First-principles data

Task: estimate the r2SCAN result for a Co_Mg center in trirutile-type MgTa2O6 (1 in 4).
Answer: energy of substitution 3.94 eV

Task: estimate the PBEsol result for a neutral V_La center in tetragonal La2Cr2CSi2 (I4/mmm) (35-atom cell, from the pure elements).
Answer: formation enthalpy 2.98 eV

Task: estimate the r2SCAN+D3(BJ)-ATM+SOC result for orthorhombic ordered InSe0.5S0.5 (Pmn21).
Answer: calculated bandgap energy 1.06 eV

Task: estimate the HISS result for a (1 0 0) slab of orthorhombic Rb2PdSSe (Cmc21) (3.7 Å film).
Answer: IP 3.53 eV

Task: estimate the HSE06 result for a (11-20) slab of rhombohedral ordered In0.5Ga0.5As (R-3m) (5.8 Å film).
Answer: density of states N(E) averaged over approximately E_F ± 0.2 eV 0.285 states/eV per atom

Task: estimate the r2SCAN result for a Cu_Si center (site 1 of 2) in orthorhombic FeSi2 (1 in 16).
Answer: total spin magnetic moment of the cell 3 Bohr magnetons and highest spin magnetic moment among all atomic sites 1.498 Bohr magnetons

Task: estimate the SG4 result for a Ge_P center (site 1 of 3) in trigonal In6N2P3As (P3m1) (1 in 9).
Answer: energy of substitution 1.30 eV

Task: estimate the r2SCAN+SOC result for a neutral H interstitial in SnGe3 (I-42d) (32-atom cell, Ge-rich) (remark: doubtful: it includes the strain energy of another functional's geometry).
Answer: formation enthalpy 1.51 eV

Q: What does HSE06 give for the (11-20) surface of RbScHgBr6 (P312) (14.1 Å film)?
A: The calculated bandgap energy is 3.59 eV.

Experimentally, undoped SrNbNO2 (perovskite) has an optical gap of 1.8 eV (powder, approximate value).
Q: What does optB88-vdW give for an Y_Sr center in tetragonal SrNbNO2 (P4mm) (1 in 8)?
A: The calculated largest energy gap near the Fermi level is 1.580 eV and the calculated energy gap between occupied and unoccupied states is 0.000 eV.

Q: What does PET-MAD-S 1.6 (machine-learned potential) give for Y6Cu4AgAu (I4/mmm)?
A: The formation energy from the elements is -0.36 eV per atom.

Task: estimate the LDA result for a (1 1 0) slab of cubic RuCo2Al (Fm-3m) (8.2 Å film) (remark: doubtful: it includes the strain energy of another functional's geometry).
Answer: surface energy γ 2.43 J/m²

Q: What does HISS give for a (10-10) slab of trigonal Co2Ag (P-3m1) (4.5 Å film)?
A: The E_vac − E_F is 4.28 eV.

Task: estimate the PBEsol result for the (111) surface of Y6In2N (Fm-3m) (11.1 Å film).
Answer: E_vac − E_F 3.61 eV

Q: What does GAM give for tetragonal Ta2CuAl5 (P4/mmm)?
A: The density of states N(E) averaged over approximately E_F ± 0.4 eV is 0.492 states/eV per atom.

Task: estimate the TASK result for a (0 1 0) slab of orthorhombic Mo3Ag (Cmmm) (8.7 Å film).
Answer: density of states N(E) averaged over approximately E_F ± 0.2 eV 0.708 states/eV per atom

Task: estimate the HSE06 result for CsAsS3 (Immm).
Answer: formation energy from the elements -0.57 eV per atom

Task: estimate the BEEF-vdW result for a neutral Pt_i center in trigonal LaPtAlO6 (P312) (27-atom cell, from the pure elements) (remark: doubtful: it includes the strain energy of another functional's geometry).
Answer: formation enthalpy -1.13 eV

Q: What does SevenNet-l3i5 (machine-learned potential) give for a (1 1 0) slab of cubic TaO (Pm-3m) (12.8 Å film)?
A: The surface energy γ is 2.52 J/m².

Task: estimate the HSE06 result for orthorhombic MoIr5RhGa (Pmmm).
Answer: v_L (polycrystal) 5.684 km s⁻¹, transverse elastic wave velocity in the polycrystal 3.243 km s⁻¹ and Debye temperature from elastic constants 444.8 K

Task: estimate the HSE06 result for tetragonal ordered La2FeAl0.5Ga0.5C (I4/mmm).
Answer: net spin moment 0.50 μ_B/atom

Q: What does r2SCAN give for monoclinic ordered CoNiGe0.5Si1.5 (Pm)?
A: The a-axis lattice constant is 5.190 Å, the b-axis lattice constant is 3.193 Å and the lattice parameter c is 5.800 Å.

Task: estimate the HISS result for Re substituting for Fe in FeSn2 (I4/mcm) (1 in 8) (remark: not the ground state).
Answer: density of states N(E) averaged over approximately E_F ± 0.4 eV 0.295 states/eV per atom, spin polarisation near the Fermi level 5.72 %, total spin magnetic moment of the cell 18.27 Bohr magnetons and highest spin magnetic moment among all atomic sites 2.994 Bohr magnetons

Q: What does r2SCAN give for an Au_Ga center in hexagonal V2GaC (P63/mmc) (1 in 8)?
A: The a-axis lattice constant is 2.922 Å, the lattice parameter c is 12.88 Å, the doped-site bond distance d_avg, averaged over the 12 nearest neighbours is 2.838 Å and the change in cell volume per atom is 1.048 %.

Task: estimate the PBEsol result for orthorhombic Zr5Si3 (Fmmm).
Answer: density of states N(E) averaged over approximately E_F ± 0.4 eV 0.921 states/eV per atom

Task: estimate the vdW-DF3-opt2 result for a neutral Bi interstitial in Y4Sb3Bi (Pm-3m) (32-atom cell, from the pure elements) (remark: doubtful: it includes the strain energy of another functional's geometry).
Answer: formation enthalpy 3.90 eV

Task: estimate the PBEsol result for a (1 0 1) slab of tetragonal AgCu5Zn4 (P4/mmm) (8.6 Å film).
Answer: surface energy γ 1.62 J/m²

Task: estimate the PBEsol result for rhombohedral Tl2InWO3F3 (R3).
Answer: calculated bandgap energy 2.75 eV

Q: What does r2SCAN give for a neutral Sn_Li center (site 1 of 2) in wurtz-kesterite Li2CoSnS4 (32-atom cell)?
A: The total spin magnetic moment of the cell is 11 Bohr magnetons and the highest spin magnetic moment among all atomic sites is 2.358 Bohr magnetons.

Task: estimate the HSE12s result for a (0 0 1) slab of orthorhombic ScAgSe2 (P212121) (19.6 Å film) (remark: doubtful: it includes the strain energy of another functional's geometry).
Answer: surface energy γ 0.44 J/m²

Q: What does r2SCAN+SOC give for a Zr_Ta center in tetragonal HfTaAg (P4/nmm) (1 in 8) (remark: doubtful: it includes the strain energy of another functional's geometry)?
A: The energy of substitution is 0.31 eV.

Q: What does PBEsol give for a (1 1 0) slab of cubic TiFeCuAl (F-43m) (4.1 Å film)?
A: The density of states N(E) averaged over approximately E_F ± 0.2 eV is 1.086 states/eV per atom.